First-principles data

amorphous InGaZnO4, O atom (bonded to 1 In, 2 Ga and 1 Zn; 2.90 Å from the defect) at an O vacancy holding two H (charge +2; as one H on metal and a hydroxyl; the missing O was bonded to 2 In, 1 Ga and 1 Zn; nearest metals In at 2.0 Å, Zn at 2.1 Å, Ga at 2.3 Å, In at 2.8 Å and Zn at 3.2 Å) by LAK on r2SCAN geometries (remark: such values missed their lab check; a learned potential made the glass) → ¹⁷O quadrupolar coupling constant C_Q -2.49 MHz
amorphous oxide with a metal composition of In:Ga:Zn = 4:1:1, O atom (bonded to 1 In and 3 Zn; 3.78 Å from the defect) at interstitial H (charge +1; as a hydroxyl; nearest metals Zn at 2.2 Å, Zn at 2.3 Å, In at 2.7 Å, In at 2.7 Å and In at 2.8 Å) by r²SCAN (remark: such values missed their lab check; a learned potential made the glass; includes a lasting rearrangement of the glass) → ¹⁷O quadrupolar coupling constant C_Q -2.03 MHz, electric field gradient asymmetry parameter 0.59
amorphous oxide with a metal composition of In:Ga:Zn = 1:2:1, O atom (bonded to 2 Ga and 2 Zn at 1.82 to 2.32 Å), pristine, quenched model 2 by LAK on r2SCAN geometries (remark: such values missed their lab check; a learned potential made the glass; the sign means little, as η is near 1) → ¹⁷O quadrupolar coupling constant C_Q 3.27 MHz
In2O3 (amorphous), O atom (bonded to 3 In; 3.22 Å from the defect) at interstitial H (charge +1; as a hydroxyl; nearest metals In at 2.5 Å, In at 2.6 Å, In at 2.9 Å, In at 3.1 Å and In at 3.3 Å) by r²SCAN (remark: such values missed their lab check; a learned potential made the glass; the structure isn't a minimum in HSE06) → ¹⁷O quadrupolar coupling constant C_Q 5.20 MHz, electric field gradient asymmetry parameter 0.74
amorphous oxide with a metal composition of In:Ga:Zn = 1:1:2, O atom (bonded to 1 In, 1 Ga and 1 Zn; to 1 In, 1 Ga and 2 Zn without the defect; 3.69 Å from the defect) at interstitial H (charge -1; as a hydroxyl; nearest metals In at 2.5 Å, In at 2.6 Å, Zn at 2.6 Å, Zn at 2.8 Å and In at 2.9 Å) by HSE06 on r2SCAN geometries (remark: such values missed their lab check; a learned potential made the glass; metals trap two of the electrons, and in HSE06 such forms are almost never as stable as charge +1) → ¹⁷O quadrupolar coupling constant C_Q 4.72 MHz